Crystal, Space group, Case, Functional, Remark, ΔE_sub [eV]
purple plague (Al₂Au), -, "substitutional bismuth impurity at the aluminum site, 1 of 32 replaced", HSE, doubtful, 1.50
wurtzite-stannite Cu₂MgSiS₄, -, "substitutional molybdenum impurity at the silicon site, 1 of 4 replaced", r2SCAN+rVV10, -, 1.47
Sn₂Mn, "I4/mcm, #140", "substitutional yttrium impurity at the tin site, 1 of 16 replaced", r2SCAN+rVV10, doubtful, -1.38
NbHf₂C₃, "P3̄m1, #164", "substitutional titanium impurity at the niobium site, 1 of 4 replaced", HSE, -, -0.50
Sn₂Zn₂Ba₃, "C2/m, #12", "substitutional aluminum impurity at the zinc site, 1 of 8 replaced", r²SCAN, -, 0.05
RhYBC, "P4/nmm, #129", "substitutional nitrogen impurity at the carbon site, 1 of 8 replaced", r²SCAN, -, -2.90
PtCoRh₂La₆, "R3, #146", "substitutional silver impurity at the rhodium site (next to 1 Co and 6 La), 1 of 8 replaced", HSE, -, 1.90
YHOS, "P2₁/m, #11", "substitutional magnesium impurity at the yttrium site, 1 of 8 replaced", GAM, doubtful: it includes the strain energy of another functional's geometry, 4.05
Ba2GeBi2, C2/m, "Sr substituting for Ba (10-fold site), 1 in 12", r2SCAN+D3(BJ)-ATM, -, 0.41
Sc₃Ge₂, "R3̄, #148", "substitutional tantalum impurity at the scandium site (13-fold site), 1 of 18 replaced", BEEF-vdW, doubtful: it includes the strain energy of another functional's geometry, 1.22
β-PbO₂, -, "substitutional selenium impurity at the oxygen site, 1 of 16 replaced", SCAN+rVV10, doubtful: it includes the strain energy of another functional's geometry, 2.78
AgTeO3, P21/m, "Bi substituting for Te (6-fold site), 1 in 8", r2SCAN+D3(BJ)-ATM, doubtful: it includes the strain energy of another functional's geometry, 1.45
MoNb₂Se₂Te₄, "P3m1, #156", "substitutional antimony impurity at the tellurium site (site 3 of 4), 1 of 16 replaced", r2SCAN+SOC, doubtful: it includes the strain energy of another functional's geometry, 1.02
gamma-MoC, -, "substitutional phosphorus impurity at the carbon site, 1 of 18 replaced", LDA, doubtful: it includes the strain energy of another functional's geometry, 0.42
Ti₃Ge, "Pm3̄n, #223", "substitutional zinc impurity at the germanium site, 1 of 8 replaced", GGA-PBEsol, -, 1.32
Ni₂Pt₂CoFe₃, "Pmmm, #47", "substitutional copper impurity at the iron site (next to 4 Fe, 4 Ni and 4 Pt), 1 of 12 replaced", SevenNet-l3i5 (machine-learned potential), -, -0.79
beta-AlAgO₂, -, "substitutional phosphorus impurity at the oxygen site (3-fold site), 1 of 16 replaced", LDA, doubtful: it includes the strain energy of another functional's geometry, 5.01
Mo₃V, "Fm3̄m, #225", "substitutional chromium impurity at the vanadium site, 1 of 8 replaced", r²SCAN, -, 0.90
ZnCd₅SeTe₅, "Cm, #8", "substitutional phosphorus impurity at the tellurium site (site 1 of 5), 1 of 15 replaced", r2SCAN+D3(BJ)-ATM, -, 1.51
Ga₂CoFe₄, "R3̄m, #166", "substitutional osmium impurity at the iron site (next to 3 Co, 7 Fe and 4 Ga), 1 of 16 replaced", r²SCAN, -, 0.31
MoZrN₂, "P6̄m2, #187", "substitutional sulfur impurity at the nitrogen site (next to 3 Mo and 2 Zr), 1 of 16 replaced", r²SCAN, -, 0.79
PtTe, "R3̄m, #166", "substitutional phosphorus impurity at the platinum site, 1 of 14 replaced", optB88-vdW, doubtful: it includes the strain energy of another functional's geometry, 0.79
wurtzite InAs, P63mc, "Se substituting for In, 1 in 18", AM05, doubtful: it includes the strain energy of another functional's geometry, 2.23
Zn₂AcPN₄, "I4̄2m, #121", "substitutional arsenic impurity at the nitrogen site, 1 of 16 replaced", r2SCAN+D3(BJ)-ATM, -, 2.53